Computed values

compound, space group, case, functional, remark, result
hafnium disilicide, Cmcm, no deviation from stoichiometry, RPBE + transition-state theory with r²SCAN vibrations, the same calculation in r2SCAN missed its lab check on diffusion in compounds; a lower path may exist, "E_a of the formula-unit net-transport diffusivity (not tracer) at 300 °C, ∥ c 3.47 eV; log10[D_f.u. (cm² s⁻¹)] for net mass transport, not tracer diffusion, at 100 °C, ∥ c -47.2; log10[D_f.u. (cm² s⁻¹)] for net mass transport, not tracer diffusion, at 300 °C, ∥ c -30.9; log10[D_f.u. (cm² s⁻¹)] for net mass transport, not tracer diffusion, at 400 °C, ∥ c -26.4"
TiSi, Pnma, 0.2 at.% excess Ti, PBEsol + transition-state theory with r²SCAN vibrations, the same calculation in r2SCAN missed its lab check on diffusion in compounds; leaves out a mechanism that could be faster; a lower path may exist, "E_a of the formula-unit net-transport diffusivity (not tracer) at 300 °C, ∥ c 3.56 eV; log10[D_f.u. (cm² s⁻¹)] for net mass transport, not tracer diffusion, at 100 °C, ∥ c -50.4; log10[D_f.u. (cm² s⁻¹)] for net mass transport, not tracer diffusion, at 300 °C, ∥ c -33.6; log10[D_f.u. (cm² s⁻¹)] for net mass transport, not tracer diffusion, at 400 °C, ∥ c -29.0"
hafnium monosilicide, Pnma, "off-stoichiometric, +0.2 at.% Si", PBEsol + transition-state theory with r²SCAN vibrations, the same calculation in r2SCAN missed its lab check on diffusion in compounds; a lower path may exist, "activation energy for net-transport (non-tracer) diffusion of whole formula units along the a axis at 300 °C 4.59 eV; log10[D_f.u. (cm² s⁻¹)] for net mass transport, not tracer diffusion, at 100 °C, ∥ a -65.3; log10[D_f.u. (cm² s⁻¹)] for net mass transport, not tracer diffusion, at 300 °C, ∥ a -43.9; log10[D_f.u. (cm² s⁻¹)] for net mass transport, not tracer diffusion, at 400 °C, ∥ a -37.8"
Al3Ni, Pnma, no deviation from stoichiometry, RPBE + transition-state theory with r²SCAN vibrations, the same calculation in r2SCAN missed its lab check on diffusion in compounds; leaves out a mechanism that could be faster; a lower path may exist, "E_a of the formula-unit net-transport diffusivity (not tracer) at 300 °C, ∥ b 1.86 eV; log10 of the mass-transport (not tracer) diffusion coefficient of whole formula units in cm²/s at 100 °C along the b axis -26.4; log10 of the mass-transport (not tracer) diffusion coefficient of whole formula units in cm²/s at 300 °C along the b axis -17.6; log10 of the mass-transport (not tracer) diffusion coefficient of whole formula units in cm²/s at 400 °C along the b axis -15.2"
gold dialuminide, Fm-3m, "off-stoichiometric, +0.2 at.% Al", RPBE + transition-state theory with r²SCAN vibrations, the same calculation in r2SCAN missed its lab check on diffusion in compounds; a lower path may exist, diffusion activation energy Q at 300 °C for net transport of entire formula units (not tracer diffusion) 2.16 eV; log10 of the mass-transport (not tracer) diffusion coefficient of whole formula units in cm²/s at 100 °C -31.0; log10 of the mass-transport (not tracer) diffusion coefficient of whole formula units in cm²/s at 300 °C -20.8; log10 of the mass-transport (not tracer) diffusion coefficient of whole formula units in cm²/s at 400 °C -18.0
rhodium monosilicide, P2_13, "off-stoichiometric, +0.2 at.% Rh", r²SCAN + transition-state theory with r²SCAN vibrations, this method missed its lab check on diffusion in compounds; a lower path may exist, diffusion activation energy Q at 300 °C for net transport of entire formula units (not tracer diffusion) 0.72 eV; log10 of the mass-transport (not tracer) diffusion coefficient of whole formula units in cm²/s at 100 °C -18.3; log10 of the mass-transport (not tracer) diffusion coefficient of whole formula units in cm²/s at 300 °C -14.4; log10 of the mass-transport (not tracer) diffusion coefficient of whole formula units in cm²/s at 400 °C -13.5; pre-exponential factor of the net-transport (non-tracer) diffusion coefficient of whole formula units 9e-09 cm²/s; activation volume for net-transport (non-tracer) diffusion of whole formula units -0.21 atomic volumes
iridium monosilicide, Pnma, "off-stoichiometric, +0.2 at.% Si", PBEsol + transition-state theory with r²SCAN vibrations, "the same calculation in r2SCAN missed its lab check on diffusion in compounds; the perfect crystal would probably distort at 0 K; a lower path may exist; the crystal distorts easily, so it may depend on the cell; may not be converged with the cell's size", "E_a of the formula-unit net-transport diffusivity (not tracer) at 300 °C, ∥ b 2.63 eV; log10 of the mass-transport (not tracer) diffusion coefficient of whole formula units in cm²/s at 100 °C along the b axis -41.6; log10 of the mass-transport (not tracer) diffusion coefficient of whole formula units in cm²/s at 300 °C along the b axis -29.2; log10 of the mass-transport (not tracer) diffusion coefficient of whole formula units in cm²/s at 400 °C along the b axis -25.8"
ZrAl, Cmcm, "off-stoichiometric, +0.2 at.% Zr", r²SCAN + transition-state theory with r²SCAN vibrations, this method missed its lab check on diffusion in compounds; a lower path may exist, "activation energy for net-transport (non-tracer) diffusion of whole formula units along the a axis at 300 °C 3.78 eV; log10[D_f.u. (cm² s⁻¹)] for net mass transport, not tracer diffusion, at 100 °C, ∥ a -51.6; log10[D_f.u. (cm² s⁻¹)] for net mass transport, not tracer diffusion, at 300 °C, ∥ a -34.0; log10[D_f.u. (cm² s⁻¹)] for net mass transport, not tracer diffusion, at 400 °C, ∥ a -29.0; frequency factor D_0 for net diffusion of complete formula units along [100], not tracer diffusion 0.2 cm²/s; activation volume for net-transport (non-tracer) diffusion of whole formula units along the a axis 0.40 atomic volumes"
trinickel silicide, Pm-3m, "off-stoichiometric, +0.2 at.% Ni", RPBE + transition-state theory with r²SCAN vibrations, the same calculation in r2SCAN missed its lab check on diffusion in compounds; uses lower magnetic states in which it wasn't relaxed, diffusion activation energy Q at 300 °C for net transport of entire formula units (not tracer diffusion) 2.81 eV; log10 of the mass-transport (not tracer) diffusion coefficient of whole formula units in cm²/s at 100 °C -40.0; log10 of the mass-transport (not tracer) diffusion coefficient of whole formula units in cm²/s at 300 °C -26.9; log10 of the mass-transport (not tracer) diffusion coefficient of whole formula units in cm²/s at 400 °C -23.2
ruthenium monoaluminide, Pm-3m, "off-stoichiometric, +0.2 at.% Al", PBEsol + transition-state theory with r²SCAN vibrations, the same calculation in r2SCAN missed its lab check on diffusion in compounds; uses lower magnetic states in which it wasn't relaxed; a lower path may exist, diffusion activation energy Q at 300 °C for net transport of entire formula units (not tracer diffusion) 3.30 eV; log10 of the mass-transport (not tracer) diffusion coefficient of whole formula units in cm²/s at 100 °C -49.4; log10 of the mass-transport (not tracer) diffusion coefficient of whole formula units in cm²/s at 300 °C -33.9; log10 of the mass-transport (not tracer) diffusion coefficient of whole formula units in cm²/s at 400 °C -29.6
lutetium monosilicide, Cmcm, no deviation from stoichiometry, r²SCAN + transition-state theory with r²SCAN vibrations, this method missed its lab check on diffusion in compounds; a lower path may exist, "activation energy for net-transport (non-tracer) diffusion of whole formula units along the a axis at 300 °C 4.88 eV; log10[D_f.u. (cm² s⁻¹)] for net mass transport, not tracer diffusion, at 100 °C, ∥ a -65.3; log10[D_f.u. (cm² s⁻¹)] for net mass transport, not tracer diffusion, at 300 °C, ∥ a -42.3; log10[D_f.u. (cm² s⁻¹)] for net mass transport, not tracer diffusion, at 400 °C, ∥ a -35.9; frequency factor D_0 for net diffusion of complete formula units along [100], not tracer diffusion 4 cm²/s; activation volume for net-transport (non-tracer) diffusion of whole formula units along the a axis 0.32 atomic volumes"
diplatinum silicide, I4/mmm, "off-stoichiometric, +0.2 at.% Si", r²SCAN + transition-state theory with r²SCAN vibrations, this method missed its lab check on diffusion in compounds; a lower path may exist, "E_a(D_f.u., ⊥ c, 300 °C) for net transport of whole formula units, non-tracer 1.52 eV; log10 of the mass-transport (not tracer) diffusion coefficient of whole formula units in cm²/s at 100 °C in the basal plane -24.0; log10 of the mass-transport (not tracer) diffusion coefficient of whole formula units in cm²/s at 300 °C in the basal plane -16.8; log10 of the mass-transport (not tracer) diffusion coefficient of whole formula units in cm²/s at 400 °C in the basal plane -14.8; pre-exponential factor of the net-transport (non-tracer) diffusion coefficient of whole formula units in the basal plane 0.0004 cm²/s; diffusional activation volume, net transport of stoichiometric formula units rather than tracer, in-plane (basal) 0.68 atomic volumes"
Al5Mo, R-3c, no deviation from stoichiometry, RPBE + transition-state theory with r²SCAN vibrations, the same calculation in r2SCAN missed its lab check on diffusion in compounds; a lower path may exist, "E_a(D_f.u., ⊥ c, 300 °C) for net transport of whole formula units, non-tracer 4.49 eV; log10 of the mass-transport (not tracer) diffusion coefficient of whole formula units in cm²/s at 100 °C in the basal plane -58.3; log10 of the mass-transport (not tracer) diffusion coefficient of whole formula units in cm²/s at 300 °C in the basal plane -37.2; log10 of the mass-transport (not tracer) diffusion coefficient of whole formula units in cm²/s at 400 °C in the basal plane -31.3"
palladium monosilicide, Pnma, "off-stoichiometric, +0.2 at.% Pd", PBEsol + transition-state theory with r²SCAN vibrations, the same calculation in r2SCAN missed its lab check on diffusion in compounds; a lower path may exist, "activation energy for net-transport (non-tracer) diffusion of whole formula units along the a axis at 300 °C 1.54 eV; log10[D_f.u. (cm² s⁻¹)] for net mass transport, not tracer diffusion, at 100 °C, ∥ a -26.0; log10[D_f.u. (cm² s⁻¹)] for net mass transport, not tracer diffusion, at 300 °C, ∥ a -18.7; log10[D_f.u. (cm² s⁻¹)] for net mass transport, not tracer diffusion, at 400 °C, ∥ a -16.7"
vanadium disilicide, P6_222, "off-stoichiometric, +0.2 at.% Si", RPBE + transition-state theory with r²SCAN vibrations, the same calculation in r2SCAN missed its lab check on diffusion in compounds; leaves out a mechanism that could be faster; a lower path may exist, "E_a(D_f.u., ⊥ c, 300 °C) for net transport of whole formula units, non-tracer 4.30 eV; log10 of the mass-transport (not tracer) diffusion coefficient of whole formula units in cm²/s at 100 °C in the basal plane -61.0; log10 of the mass-transport (not tracer) diffusion coefficient of whole formula units in cm²/s at 300 °C in the basal plane -40.9; log10 of the mass-transport (not tracer) diffusion coefficient of whole formula units in cm²/s at 400 °C in the basal plane -35.2"
niobium trialuminide, I4/mmm, "off-stoichiometric, +0.2 at.% Nb, Strukturbericht D0_22", RPBE + transition-state theory with r²SCAN vibrations, the same calculation in r2SCAN missed its lab check on diffusion in compounds; leaves out a mechanism that could be faster; a lower path may exist, "E_a(D_f.u., ⊥ c, 300 °C) for net transport of whole formula units, non-tracer 2.32 eV; log10 of the mass-transport (not tracer) diffusion coefficient of whole formula units in cm²/s at 100 °C in the basal plane -34.9; log10 of the mass-transport (not tracer) diffusion coefficient of whole formula units in cm²/s at 300 °C in the basal plane -23.9; log10 of the mass-transport (not tracer) diffusion coefficient of whole formula units in cm²/s at 400 °C in the basal plane -20.9"
Al8Mo3, C2/m, "0.2 at.% Mo-rich, unit cell with β = 101°", PBEsol + transition-state theory with r²SCAN vibrations, the same calculation in r2SCAN missed its lab check on diffusion in compounds; a lower path may exist, "E_a of the formula-unit net-transport diffusivity (not tracer) at 300 °C, ∥ c 2.84 eV; log10[D_f.u. (cm² s⁻¹)] for net mass transport, not tracer diffusion, at 100 °C, ∥ c -42.4; log10[D_f.u. (cm² s⁻¹)] for net mass transport, not tracer diffusion, at 300 °C, ∥ c -29.0; log10[D_f.u. (cm² s⁻¹)] for net mass transport, not tracer diffusion, at 400 °C, ∥ c -25.3"
tantalum disilicide, P6_222, "off-stoichiometric, +0.2 at.% Si", PBEsol + transition-state theory with r²SCAN vibrations, the same calculation in r2SCAN missed its lab check on diffusion in compounds; a lower path may exist, "E_a of the formula-unit net-transport diffusivity (not tracer) at 300 °C, ∥ c 4.51 eV; log10[D_f.u. (cm² s⁻¹)] for net mass transport, not tracer diffusion, at 100 °C, ∥ c -64.4; log10[D_f.u. (cm² s⁻¹)] for net mass transport, not tracer diffusion, at 300 °C, ∥ c -43.0; log10[D_f.u. (cm² s⁻¹)] for net mass transport, not tracer diffusion, at 400 °C, ∥ c -37.1"
Ni5Al3, Cmmm, "stoichiometric composition, lattice parameter a smaller than b", RPBE + transition-state theory with r²SCAN vibrations, the same calculation in r2SCAN missed its lab check on diffusion in compounds; a lower path may exist, "E_a of the formula-unit net-transport diffusivity (not tracer) at 300 °C, ∥ b 3.28 eV; log10 of the mass-transport (not tracer) diffusion coefficient of whole formula units in cm²/s at 100 °C along the b axis -43.6; log10 of the mass-transport (not tracer) diffusion coefficient of whole formula units in cm²/s at 300 °C along the b axis -28.1; log10 of the mass-transport (not tracer) diffusion coefficient of whole formula units in cm²/s at 400 °C along the b axis -23.9"
Al3Lu, Pm-3m, "off-stoichiometric, +0.2 at.% Lu", PBEsol + transition-state theory with r²SCAN vibrations, the same calculation in r2SCAN missed its lab check on diffusion in compounds; a lower path may exist, diffusion activation energy Q at 300 °C for net transport of entire formula units (not tracer diffusion) 1.80 eV; log10 of the mass-transport (not tracer) diffusion coefficient of whole formula units in cm²/s at 100 °C -27.7; log10 of the mass-transport (not tracer) diffusion coefficient of whole formula units in cm²/s at 300 °C -19.2; log10 of the mass-transport (not tracer) diffusion coefficient of whole formula units in cm²/s at 400 °C -16.8
Ti5Si3, P63/mcm, 0.2 at.% excess Ti, RPBE + transition-state theory with r²SCAN vibrations, the same calculation in r2SCAN missed its lab check on diffusion in compounds; a lower path may exist, "E_a of the formula-unit net-transport diffusivity (not tracer) at 300 °C, ∥ c 3.00 eV; log10[D_f.u. (cm² s⁻¹)] for net mass transport, not tracer diffusion, at 100 °C, ∥ c -43.2; log10[D_f.u. (cm² s⁻¹)] for net mass transport, not tracer diffusion, at 300 °C, ∥ c -29.2; log10[D_f.u. (cm² s⁻¹)] for net mass transport, not tracer diffusion, at 400 °C, ∥ c -25.2"
Hf2Si, I4/mcm, stoichiometric crystal, r²SCAN + transition-state theory with r²SCAN vibrations, this method missed its lab check on diffusion in compounds; a lower path may exist, "E_a of the formula-unit net-transport diffusivity (not tracer) at 300 °C, ∥ c 5.98 eV; log10[D_f.u. (cm² s⁻¹)] for net mass transport, not tracer diffusion, at 100 °C, ∥ c -81.1; log10[D_f.u. (cm² s⁻¹)] for net mass transport, not tracer diffusion, at 300 °C, ∥ c -52.9; log10[D_f.u. (cm² s⁻¹)] for net mass transport, not tracer diffusion, at 400 °C, ∥ c -45.0; pre-exponential term of the formula-unit diffusion coefficient for net transport in the c direction (not a tracer diffusivity) 0.5 cm²/s; activation volume of the effective mass-transport diffusion coefficient of complete formula units, non-tracer, ∥ c 1.19 atomic volumes"
CaSi, Cmcm, stoichiometric crystal, RPBE + transition-state theory with r²SCAN vibrations, the same calculation in r2SCAN missed its lab check on diffusion in compounds; a lower path may exist, "E_a of the formula-unit net-transport diffusivity (not tracer) at 300 °C, ∥ b 2.85 eV; log10 of the mass-transport (not tracer) diffusion coefficient of whole formula units in cm²/s at 100 °C along the b axis -37.7; log10 of the mass-transport (not tracer) diffusion coefficient of whole formula units in cm²/s at 300 °C along the b axis -24.3; log10 of the mass-transport (not tracer) diffusion coefficient of whole formula units in cm²/s at 400 °C along the b axis -20.5"
Cu3Al, Pmmn, "0.2 at.% Cu excess, a < b", PBEsol + transition-state theory with r²SCAN vibrations, the same calculation in r2SCAN missed its lab check on diffusion in compounds; leaves out a mechanism that could be faster; a lower path may exist, "E_a of the formula-unit net-transport diffusivity (not tracer) at 300 °C, ∥ c 2.59 eV; log10[D_f.u. (cm² s⁻¹)] for net mass transport, not tracer diffusion, at 100 °C, ∥ c -32.7; log10[D_f.u. (cm² s⁻¹)] for net mass transport, not tracer diffusion, at 300 °C, ∥ c -22.1; log10[D_f.u. (cm² s⁻¹)] for net mass transport, not tracer diffusion, at 400 °C, ∥ c -18.6"
zirconium trialuminide, Pm-3m, "off-stoichiometric, +0.2 at.% Al", RPBE + transition-state theory with r²SCAN vibrations, the same calculation in r2SCAN missed its lab check on diffusion in compounds; a lower path may exist, diffusion activation energy Q at 300 °C for net transport of entire formula units (not tracer diffusion) 3.15 eV; log10 of the mass-transport (not tracer) diffusion coefficient of whole formula units in cm²/s at 100 °C -39.9; log10 of the mass-transport (not tracer) diffusion coefficient of whole formula units in cm²/s at 300 °C -25.6; log10 of the mass-transport (not tracer) diffusion coefficient of whole formula units in cm²/s at 400 °C -21.5
Al3Y, P6_3/mmc, no deviation from stoichiometry, r²SCAN + transition-state theory with r²SCAN vibrations, this method missed its lab check on diffusion in compounds; a lower path may exist, "E_a(D_f.u., ⊥ c, 300 °C) for net transport of whole formula units, non-tracer 5.52 eV; log10 of the mass-transport (not tracer) diffusion coefficient of whole formula units in cm²/s at 100 °C in the basal plane -71.6; log10 of the mass-transport (not tracer) diffusion coefficient of whole formula units in cm²/s at 300 °C in the basal plane -45.6; log10 of the mass-transport (not tracer) diffusion coefficient of whole formula units in cm²/s at 400 °C in the basal plane -38.4; pre-exponential factor of the net-transport (non-tracer) diffusion coefficient of whole formula units in the basal plane 700 cm²/s; diffusional activation volume, net transport of stoichiometric formula units rather than tracer, in-plane (basal) 1.61 atomic volumes"
cobalt monosilicide, P2_13, "off-stoichiometric, +0.2 at.% Co", PBEsol + transition-state theory with r²SCAN vibrations, the same calculation in r2SCAN missed its lab check on diffusion in compounds; a lower path may exist, diffusion activation energy Q at 300 °C for net transport of entire formula units (not tracer diffusion) 2.23 eV; log10 of the mass-transport (not tracer) diffusion coefficient of whole formula units in cm²/s at 100 °C -35.3; log10 of the mass-transport (not tracer) diffusion coefficient of whole formula units in cm²/s at 300 °C -24.8; log10 of the mass-transport (not tracer) diffusion coefficient of whole formula units in cm²/s at 400 °C -21.9
Re2Al, I4/mmm, no deviation from stoichiometry, RPBE + transition-state theory with r²SCAN vibrations, the same calculation in r2SCAN missed its lab check on diffusion in compounds; a lower path may exist, "E_a of the formula-unit net-transport diffusivity (not tracer) at 300 °C, ∥ c 6.92 eV; log10[D_f.u. (cm² s⁻¹)] for net mass transport, not tracer diffusion, at 100 °C, ∥ c -90.8; log10[D_f.u. (cm² s⁻¹)] for net mass transport, not tracer diffusion, at 300 °C, ∥ c -58.1; log10[D_f.u. (cm² s⁻¹)] for net mass transport, not tracer diffusion, at 400 °C, ∥ c -49.1"
YSi, Cmcm, 0.2 at.% excess Si, RPBE + transition-state theory with r²SCAN vibrations, the same calculation in r2SCAN missed its lab check on diffusion in compounds; a lower path may exist, "E_a of the formula-unit net-transport diffusivity (not tracer) at 300 °C, ∥ b 2.88 eV; log10 of the mass-transport (not tracer) diffusion coefficient of whole formula units in cm²/s at 100 °C along the b axis -40.7; log10 of the mass-transport (not tracer) diffusion coefficient of whole formula units in cm²/s at 300 °C along the b axis -27.0; log10 of the mass-transport (not tracer) diffusion coefficient of whole formula units in cm²/s at 400 °C along the b axis -23.3"
dizirconium silicide, I4/mcm, "off-stoichiometric, +0.2 at.% Zr", PBEsol + transition-state theory with r²SCAN vibrations, the same calculation in r2SCAN missed its lab check on diffusion in compounds; a lower path may exist, "E_a of the formula-unit net-transport diffusivity (not tracer) at 300 °C, ∥ c 2.09 eV; log10[D_f.u. (cm² s⁻¹)] for net mass transport, not tracer diffusion, at 100 °C, ∥ c -33.8; log10[D_f.u. (cm² s⁻¹)] for net mass transport, not tracer diffusion, at 300 °C, ∥ c -23.9; log10[D_f.u. (cm² s⁻¹)] for net mass transport, not tracer diffusion, at 400 °C, ∥ c -21.1"
scandium monosilicide, Cmcm, "off-stoichiometric, +0.2 at.% Sc", RPBE + transition-state theory with r²SCAN vibrations, the same calculation in r2SCAN missed its lab check on diffusion in compounds; a lower path may exist, "E_a of the formula-unit net-transport diffusivity (not tracer) at 300 °C, ∥ c 1.76 eV; log10[D_f.u. (cm² s⁻¹)] for net mass transport, not tracer diffusion, at 100 °C, ∥ c -27.3; log10[D_f.u. (cm² s⁻¹)] for net mass transport, not tracer diffusion, at 300 °C, ∥ c -19.0; log10[D_f.u. (cm² s⁻¹)] for net mass transport, not tracer diffusion, at 400 °C, ∥ c -16.7"
Os2Al3, I4/mmm, no deviation from stoichiometry, r²SCAN + transition-state theory with r²SCAN vibrations, this method missed its lab check on diffusion in compounds; a lower path may exist; uses lower magnetic states in which it wasn't relaxed, "E_a(D_f.u., ⊥ c, 300 °C) for net transport of whole formula units, non-tracer 4.39 eV; log10 of the mass-transport (not tracer) diffusion coefficient of whole formula units in cm²/s at 100 °C in the basal plane -61.6; log10 of the mass-transport (not tracer) diffusion coefficient of whole formula units in cm²/s at 300 °C in the basal plane -41.0; log10 of the mass-transport (not tracer) diffusion coefficient of whole formula units in cm²/s at 400 °C in the basal plane -35.2; pre-exponential factor of the net-transport (non-tracer) diffusion coefficient of whole formula units in the basal plane 0.004 cm²/s; diffusional activation volume, net transport of stoichiometric formula units rather than tracer, in-plane (basal) 0.95 atomic volumes"